Relaxed structures from a DFT study of these cases, among others:
- the reaction HCl(g) → HCl(surface, split or whole) on hydroxylated α-Al2O3(0001), with 15.3 bridging OH per nm², after adsorbing 0.7 HCl per nm²
- the removal of one surface atom as H2O(g) on hydroxylated α-Al2O3(0001), with 15.3 bridging OH per nm², after adsorbing 0.7 HCl per nm²
- the reaction HCl(g) → HCl(surface, split or whole) on hydroxylated α-Al2O3(0001), with 15.3 bridging OH per nm², after adsorbing 1.5 HCl per nm²
- the removal of one surface atom as H2O(g) on hydroxylated α-Al2O3(0001), with 15.3 bridging OH per nm², after adsorbing 1.5 HCl per nm²
- the reaction HCl(g) → HCl(surface, split or whole) on hydroxylated α-Al2O3(0001), with 15.3 bridging OH per nm², after adsorbing 2.9 HCl per nm²
- the removal of one surface atom as H2O(g) on hydroxylated α-Al2O3(0001), with 15.3 bridging OH per nm², after adsorbing 2.9 HCl per nm²
- the removal of one surface atom as AlCl3(g) on hydroxylated α-Al2O3(0001), with 15.3 bridging OH per nm², after adsorbing 2.9 HCl per nm²
- the reaction HCl(g) → HCl(surface, split or whole) on hydroxylated α-Al2O3(0001), with 15.3 bridging OH per nm², after adsorbing 4.4 HCl per nm²

They can include metastable forms and reference structures, such as a clean host or a free molecule. Learned potentials proposed many of the starting structures, and made any amorphous part.

The surface at one coverage (Al49Cl8H29O84), relaxed in r2SCAN+rVV10 with the first 35 atoms held:
170
Lattice="12.5758 0 0 -6.2879 10.891 0 0 0 27" pbc="T T F"
Al 0.001 0 2
Al 8.085 1.556 2
Al 3.594 3.112 2
Al -0.897 4.668 2
Al 7.187 6.224 2
Al 2.696 7.78 2
Al -1.796 9.335 2
O 11.002 0.59 2.137
O 1.299 1.069 2.137
O 3.871 1.453 2.137
O 6.511 2.146 2.137
O 9.383 2.625 2.137
O -0.621 3.009 2.137
O 2.019 3.702 2.137
O 4.892 4.181 2.137
O 7.464 4.565 2.137
O -2.472 5.258 2.137
O 0.401 5.737 2.137
O 2.972 6.121 2.137
O 5.612 6.814 2.137
O -4.091 7.293 2.137
O -1.519 7.677 2.137
O 1.121 8.369 2.137
O 3.994 8.848 2.137
O 6.565 9.233 2.137
O -3.37 9.925 2.137
O -0.498 10.404 2.137
O 2.074 10.789 2.137
Al 5.391 1.038 3.002
Al 0.899 2.594 3.002
Al 8.984 4.149 3.002
Al 4.492 5.705 3.002
Al 0.001 7.261 3.002
Al -4.491 8.817 3.002
Al 3.594 10.373 3.002
Al 2.697 0.517 3.279
Al 10.781 2.075 3.278
Al 6.288 3.633 3.28
Al 1.797 5.187 3.279
Al -2.694 6.743 3.282
Al 5.391 8.297 3.283
Al 0.9 9.853 3.282
O 4.282 0.066 4.28
O 6.79 0.562 4.284
O 9.605 0.935 4.284
O -0.214 1.617 4.278
O 2.298 2.109 4.277
O 5.11 2.487 4.283
O 7.869 3.176 4.276
O 10.381 3.668 4.279
O 0.611 4.041 4.279
O 3.372 4.734 4.275
O 5.889 5.225 4.277
O 8.696 5.598 4.279
O -1.114 6.288 4.275
O 1.397 6.784 4.277
O 4.202 7.154 4.281
O 6.973 7.845 4.275
O -3.09 8.341 4.281
O -0.28 8.715 4.279
O 2.479 9.403 4.281
O 4.994 9.896 4.279
O -4.769 10.268 4.282
Al 8.089 1.558 5.143
Al 3.592 3.11 5.149
Al -6.283 10.883 5.148
Al -0.902 4.67 5.156
Al 7.18 6.228 5.153
Al 2.69 7.783 5.156
Al -1.789 9.338 5.15
Al 5.401 1.036 5.616
Al 0.891 2.588 5.597
Al 8.982 4.161 5.603
Al 4.479 5.719 5.614
Al 0.002 7.259 5.608
Al -4.477 8.807 5.622
Al 3.606 10.37 5.621
O 2.206 3.57 6.447
O 4.678 4.075 6.444
O -1.516 7.887 6.449
O 8.362 0.121 6.455
O 11.214 0.485 6.48
O 1.105 0.961 6.47
O 3.88 1.668 6.468
O 6.71 2.05 6.488
O 9.181 2.524 6.463
O -0.624 3.211 6.464
O 7.463 4.765 6.468
O -2.283 5.142 6.463
O 0.212 5.623 6.457
O 2.943 6.337 6.473
O 5.806 6.696 6.458
O 8.301 7.17 6.463
O 1.309 8.25 6.478
O 3.823 8.737 6.452
O 6.575 9.437 6.459
O -3.16 9.833 6.471
O -0.676 10.298 6.484
Al 2.687 0.543 7.349
Al 10.755 2.079 7.349
Al 6.234 3.654 7.347
Al 1.78 5.137 7.344
Al -2.695 6.733 7.432
Al 5.401 8.274 7.436
Al 0.92 9.849 7.42
Al 8.103 1.523 7.709
Al 3.587 3.141 7.747
Al -0.92 4.668 7.74
Al 7.195 6.214 7.726
Al 2.74 7.818 7.724
Al -1.774 9.263 7.711
Al 6.327 10.815 7.719
O 9.65 1.109 8.546
O 4.222 0.01 8.629
O 6.938 0.479 8.601
H 5.017 0.605 8.598
O 2.465 1.996 8.584
H 0.502 2.168 8.631
O 5.142 2.679 8.556
O 10.538 3.522 8.574
H 8.534 3.784 8.643
O 0.624 4.221 8.556
O 3.164 4.706 8.555
O 6.042 5.1 8.552
O 8.719 5.747 8.592
O -1.268 6.229 8.556
O 1.476 6.744 8.647
H 0.568 7.147 8.62
O 4.226 7.36 8.604
O 6.822 7.754 8.585
O -2.909 8.211 8.608
O -0.234 8.87 8.574
O 2.292 9.328 8.591
O 5.157 9.778 8.578
O -4.678 10.456 8.557
O -0.275 1.551 8.656
O 7.787 3.13 8.662
H 4.392 6.407 8.685
H -3.823 8.528 8.694
H 3.036 9.942 8.701
H 7.101 0.241 9.525
H 9.813 1.28 9.493
H 2.639 1.762 9.515
H 5.294 2.871 9.501
H -1.901 3.313 9.514
H 0.787 4.439 9.494
H 2.906 4.708 9.496
H 6.11 4.872 9.492
H 8.763 6.056 9.509
H -1.485 6.247 9.505
H 6.576 7.673 9.515
H -0.158 9.093 9.516
H 5.286 9.567 9.519
H -4.558 10.604 9.51
H 3.855 0.063 9.639
H 1.624 6.413 9.64
H -0.66 1.589 9.651
H 7.404 3.146 9.654
Cl 3.158 0.393 11.181
Cl 11.066 1.847 11.164
Cl 6.544 3.374 11.181
Cl 1.729 5.467 11.162
H 7.147 5.248 11.527
Cl 0.002 10.102 11.535
H -1.235 10.603 11.531
H -0.248 5.685 11.575
Cl 7.544 6.525 11.554
Cl 5.828 9.583 11.647
H 5.423 10.845 11.59
Cl -1.562 5.879 11.65
